| crystal | symmetry | case | functional | ΔEf(q = 0) with the Fermi energy at the VBM [eV] | ΔEf(q = -1) with the Fermi energy at the VBM [eV] |
|---|---|---|---|---|---|
| Cu2MoSe4 | P-42m | Nb on Mo's site, in the growth that favours it most | r²SCAN+rVV10 with HSE06 band edges | 1.08 | 1.21 |